First-principles data

| Formula | Space group | Case | Functional | Remark | Result |
|---|---|---|---|---|---|
| amorphous 3:1:2 indium-gallium-zinc oxide | - | O atom (bonded to 2 In and 1 Ga at 1.83 to 2.11 Å), melt-quench model no. 2, without defects | r2SCAN with semicore states | such values missed their lab check; a learned potential made the glass | C_Q(¹⁷O) -4.63 MHz |
| Cr-doped monoclinic HfO₂ (P21/c) with Cr on 18.8% of cation sites and charge-compensating vacancies on 4.69% of O sites | - | fully relaxed, single Hf₂₆Cr₆O₆₁ SQS | GGA-PBEsol | - | orientationally averaged static dielectric constant, clamped cell 18.2; ε_min^S (static, smallest principal value) 15.5; intermediate principal static dielectric constant (strain-clamped) 19.0; largest principal low-frequency dielectric constant, clamped (fixed strain) 20.0 |
| gaseous MnCpF | - | name: (cyclopentadienyl)fluoromanganese | ωB97M-V//ωB97X-D3(BJ) | a ground state's spin is unsure; the ion may have a lower form | Mn 4s weight in the excess-electron MO of the relaxed anion 65 %; F 2p weight in the excess-electron MO of the relaxed anion 5 %; fraction of the excess-electron orbital not spanned by the occupied free-atom shells at the anion equilibrium geometry 22 %; excess-electron orbital RMS radius (optimised anion) 2.2 Å |
| phenol adsorbed on Si(100)-(2×1), with one OH and one H on each dimer, and every OH on the same side of the row | - | coverage 0.85 per nm², intact | HSE06-D3//r2SCAN+rVV10 | not checked against measurements | adsorption energy, negative when adsorption is favourable -0.88 eV |
| CH₃C(O)CH₂O(ads) → CH₂C(O)CH₂O(ads) + H(ads) on the Cu(111) surface | - | - | rev-vdW-DF2 | - | length of the breaking C-H bond in the transition state 1.79 Å; transition-state imaginary-mode wavenumber with immobile slab atoms, sign dropped 703 cm⁻¹; transition-state net Bader charge of the adsorbate -1.08 e; ZPE correction to the forward barrier -0.19 eV |
| alpha-cristobalite SiO₂ (101) surface carrying 4.9 × 10¹⁴ NH₂/cm² | - | band of the C-H stretch of CH3 bonded to N (mixed with the antisymmetric C-H stretch of CH3 bonded to C; the higher in wavenumber of 2 such; 2 modes per cell) at the reacting site after the step N-H* + Hf(NEtMe)4 → N-Hf(NEtMe)3* + HNEtMe, in-plane cell area of 1.6 nm² | r2SCAN+rVV10 | such values missed their lab check in r2SCAN+rVV10; one of several forms of this termination; the product may have lower forms | intensity-weighted band center in the harmonic approximation 3083 cm⁻¹; fundamental frequency in the Morse oscillator model 2954 cm⁻¹; harmonic frequency with H replaced by D 2278 cm⁻¹ |
| fluorinated α-Al₂O₃(0001) with 15.3×10¹⁴ F/cm² | - | ligand transfer F* + CCl4 → Cl* + CFCl3, which hands Cl to a top Al atom (originally bonded to 3 O and 3 F), surface area of 1.37 nm² per cell | transition-state theory on RPBE//r2SCAN+rVV10 | r2SCAN+rVV10 missed its lab check on barriers; a lower path may exist; a surface atom is also pulled from its site; the products lie above the transition state | log10 of the rate of passing over the activation barrier in s⁻¹ per available site, gas reactant at 1 Torr, 150 °C -27.0; log10 of the rate of passing over the activation barrier in s⁻¹ per available site, gas reactant at 1 Torr, 250 °C -21.2; log10 of the rate of passing over the activation barrier in s⁻¹ per available site, gas reactant at 1 Torr, 350 °C -17.3 |
| amorphous 1:3:2 indium-gallium-zinc oxide | - | O atom (bonded to 2 In, 1 Ga and 1 Zn at 2.00 to 2.24 Å), melt-quench model no. 2, without defects | LAK on r2SCAN geometries | such values missed their lab check; a learned potential made the glass | C_Q(¹⁷O) -3.04 MHz |
| 4H-SiC | - | Mg-for-Si substitution (MgSi), at a cubic (k) Si lattice site, total spin moment 1 μB in the -1 charge state and 0 μB in the -2 charge state | DD-r2SCAN | - | (-/2-) level relative to the valence band maximum 1.31 eV; (-/2-) level's depth below the conduction band minimum 2.19 eV |
| the gas-phase dissociation WH2Cl2 → WHCl2 + H | - | - | PBE0-D3(BJ)//ωB97X-D3(BJ) | not checked against measurements | BDE at 0 K 2.81 eV |
| monoclinic ZrO2 | P21/c | H on O's site, threefold O site, charge +1, no free-carrier scattering, 1e20 defects/cm³, axes a < b < c | HSE06 (partly with r2SCAN force constants) + T-matrix and Boltzmann transport | the same calculation in r2SCAN missed its lab check on dopants that give free carriers; the defect's scattering is probably a little low; the host's anharmonic force constants fit less well than usual | κph (∥ a, 300 K) 10.3 W/(m K); b-axis lattice thermal conductivity κ_lat at room temperature 12.3 W/(m K); κ_lat normal to the ab plane at room temperature 9.11 W/(m K) |
| a-TiO₂ (4.1 OH/nm²) | - | reaction [C6H5N]H* + Ru(EtCp)2 → [C6H5N]Ru(EtCp)* + EtCpH (Ru(EtCp)2 = bis(ethylcyclopentadienyl)ruthenium) at a full inhibitor layer of aniline (bound by aniline + OH* → C6H6N* + H2O; 2.7 per nm²), A = 1.46 nm² per cell | r2SCAN+rVV10 | an unconfirmed saddle; one patch of a glass that a learned potential made | Bader charge on the reacting N atom in the transition state -1.26 e; Bader charge on the reacting H atom in the transition state 0.29 e; Bader charge on the reacting Ru atom in the transition state 0.82 e; Bader charge on the reacting C atom in the transition state -0.17 e |
| BN | F4̄3m | In-for-B substitution (InB), charge state q = 0 | HSE06 (partly with r2SCAN force constants) + T-matrix and Boltzmann transport | the same calculation in r2SCAN missed its lab check; from a small supercell, whose images affect the defect strongly | lattice thermal conductivity (LTC) with 1 × 10^17 defects/cm^3 at room temperature 897 W/(m K); kL (300 K, defect conc. 1e18 cm⁻³) 855 W/(m K); phononic thermal conductivity at room temperature with 1 × 10¹⁹ defects per cubic centimetre 693 W/(m K); lattice contribution to the thermal conductivity at room temperature with 1 × 10²⁰ defects per cm³ 320 W/(m K); phonon heat conductivity for 1 × 10²¹ defects per cubic centimeter at room temperature 81.0 W/(m K) |
| gas-phase dissociation ZrEtCl2 → ZrEtCl + Cl | - | - | PBE0-D3(BJ)//ωB97X-D3(BJ) | not checked against measurements; a ground state's spin is unsure | BDE at 0 K 5.31 eV |
| TiN(111), with a full layer of O in the places of the next N, and H on one O in three | - | Cl atom (in ClMoO2; bonded to Mo) of the adsorbed product of the step O-H* + MoO2Cl2 → O-MoO2Cl* + HCl, coverage 1.08 per nm² | r2SCAN on r2SCAN+rVV10 geometries | an idealized termination; the product may have lower forms | initial-state Bader charge of Cl (no core hole) -0.47 e; Bader charge on core-ionised Cl, counting the hole's positive charge 0.05 e; increase in the adsorbate's Bader electron population with the core hole (an overestimate of the charge transfer) 0.84 |
| gas-phase ion-pair formation e⁻ + GaCl3(OMe2) → GaCl2(OMe2)⁺ + Cl⁻ + e⁻ | - | - | r2SCAN-D4//ωB97X-D3(BJ) | not checked against measurements | 0 K thermochemical threshold energy 7.48 eV |
| Rh/β-Mo₂N(001) (single adatom, clean surface) | - | non-reacted adsorption configuration | GGA-PBEsol | the same calculation in r2SCAN+rVV10 missed its lab check | E_bind vs. free atom (> 0 if bound) 6.01 eV |
| w-AlN:Sc with Sc at 25% of cation sites | - | (0001) film, 0% biaxial strain, one Al₃₆Sc₁₂N₄₈ SQS | HSE06 on r2SCAN+rVV10 geometries | this method missed its lab check | theoretical E_gap (counting any defect levels) 4.81 eV |
| Mo | Im3̄m | kink in a ledge lying along [001] on the (110) surface plane, non-reconstructed (10 5 1̄) vicinal model, 7.8 Å between kinks, 6.6 Å terraces | LDA on rescaled PBEsol geometries | the same calculation in r2SCAN+rVV10 missed its lab check; not converged with the slab's thickness or the k-mesh; negative in at least one functional, perhaps from numerical error or the kinks' interaction | kink energy 0 meV |
| alpha-Si3N4 | P31c | Se on N's site, on the 6c site with 3 Si neighbours at a mean 1.73 Å | DD-RSH-CAM | - | shortest Se–Si bond length, q = +1 2.18 Å; Se displacement from the ideal lattice site, charge state +1 0.61 Å; shortest Se–Si bond length, q = -1 2.18 Å; Se displacement from the ideal lattice site, charge state -1 0.49 Å; shortest Se–Si bond length, q = -3 2.40 Å; Se displacement from the ideal lattice site, charge state -3 2.10 Å |
| fcc Ir(111) capped with a thin melt-quenched Ru layer | - | 31×10¹⁸ atoms/m² layer, arithmetic mean of 2 samples, lateral supercell area 102 Å² | r2SCAN meta-GGA | not checked against measurements; a learned potential made the layer; so thin a layer can crystallize, which makes the result depend on the cell | k∥-conserving fraction of electron reflection 1; interband reflection fraction for electrons 0.34 |
| low-density non-crystalline InGaZnO₄ (mass density 4.75 g/cm³) | - | In atom (bonded to 5 O; 3.44 Å from the defect) at interstitial H (charge -1; as H on metal; nearest metals Ga at 1.6 Å, Ga at 2.0 Å, Ga at 2.8 Å, Zn at 3.3 Å and In at 3.4 Å) | r2SCAN meta-GGA | such values missed their lab check, which had only other elements; a learned potential made the glass; usually not the lowest form at this charge | nuclear quadrupole interaction constant C_Q(¹¹⁵In) 263 MHz; EFG tensor asymmetry 0.43 |
| subsurface oxygen occupying an interstitial position in Si-terminated tetragonal WSi₂(112) | - | O adlayer at 4.8 at./nm² (4 at./cell), most weakly held atom buried at its energetically preferred site no more than 2.15 Å down, rest of the layer still on the surface | BEEF-vdW on rescaled rev-vdW-DF2 geometries | the same calculation in rev-vdW-DF2 missed its lab check on pure metals | energy relative to the O adatom 2.49 eV |
| wurtzite ZnO | P63mc | vacancy of Zn, charge 0, spin 1, about Cs symmetry | r2SCAN on HSE06 geometries | - | total oxygen spin population 1.82 electrons; total zinc spin population 0.17 electrons |
| RuSi | Pm3̄m | Si_Ru–V_Ru defect complex | r2SCAN meta-GGA | not checked against measurements; may depend on the cell's size | E_bind for Ru vacancy and Si on Ru's site (positive = bound) 0.49 eV |
| wurtzite AlN co-doped with Mg (16.7% of cation sites) and Ge (16.7% of cation sites) | - | fully relaxed, single Al₃₂Mg₈Ge₈N₄₈ SQS | GGA-PBEsol | the same calculation in r2SCAN+rVV10 missed its lab check | thickness-mode electromechanical coupling coefficient kt² 6.3 % |
| a shorted capacitor of polar (Pca21) Hf0.5Zr0.5O2 (001) between W(110) electrodes | - | 8 cation planes thick, ordered alloy, bcc W strained to fit the film, abrupt single-domain model, polarization counted from cubic fluorite, with W in place of all the outermost cations and 1 O added for each outermost cation at its top interface | TASK on r2SCAN+rVV10 geometries | not checked against measurements | difference in average electron barrier height of the two interfaces (polarization up minus down) -0.73 eV |
| ordered GeSe₀.₇₅S₀.₂₅ | P1̄ | C-for-S substitution (CS), atomically ordered alloy | DD-RSH-CAM | may be too deep | (-/2-) level relative to the valence band maximum 0.44 eV; (-/2-) level's depth below the conduction band minimum 0.98 eV |
| Ru(0001), with a quarter layer of O in hcp hollows (2×2) | - | reaction MoO2Cl2 → MoO2Cl* + Cl* (dissociative adsorption), 1.01 nm² cell | r2SCAN+rVV10 | this method missed its lab check on barriers; a barrierless path may exist; the path was followed in a higher electronic state | energy barrier measured from the adsorbed state 0.37 eV; ETS relative to separated reactants -2.13 eV; reverse activation energy 0.37 eV |
| amorphous In-Zn oxide (In:Zn = 1:3) | - | Zn atom (bonded to 3 O; to 4 O without the defect; 2.39 Å from the defect) at an O vacancy holding one H (charge +1; as H on metal; the missing O was bonded to 4 Zn; nearest metals Zn at 1.7 Å, Zn at 2.0 Å, Zn at 2.4 Å, Zn at 2.6 Å and Zn at 3.4 Å) | HSE06 on r2SCAN geometries | such values missed their lab check; a learned potential made the glass; includes a lasting rearrangement of the glass | C_Q(⁶⁷Zn) 50.5 MHz |
| B33 TiNi | Cmcm | r2SCAN structure, axes a < c < b | LAK | - | specific Sharvin conductance, (001) plane 0.358 ×10¹⁵ S/m²; specific Sharvin conductance, (100) plane 0.401 ×10¹⁵ S/m²; specific Sharvin conductance, (010) plane 0.290 ×10¹⁵ S/m²; specific Sharvin conductance, (110) plane 0.393 ×10¹⁵ S/m²; specific Sharvin conductance, (101) plane 0.419 ×10¹⁵ S/m²; specific Sharvin conductance, (011) plane 0.351 ×10¹⁵ S/m² |
| In-Ga-O in the amorphous phase (In:Ga at. ratio 2:1) | - | Ga atom (neighbours O at 1.83, 1.83, 1.85 and 1.89 Å; nearest metal Ga at 3.06 Å; 2.13 Å from the defect) at an O vacancy (charge +2; the missing O was bonded to 3 In and 1 Ga; nearest metals In at 2.1 Å, Ga at 2.1 Å, In at 2.4 Å, In at 2.7 Å and Ga at 3.1 Å) | HSE06 ΔSCF on r2SCAN geometries | not checked against measurements; a learned potential made the glass; without the cell's charged background, about 0.2 eV higher per unit of positive charge | Ga 2p core-level binding energy shift relative to the Ga average in the defect-free film 0.54 eV |